Computed values

r²SCAN+rVV10 gives GdO(OH) in P2$_1$ an enthalpy of formation of -2.83 eV per atom.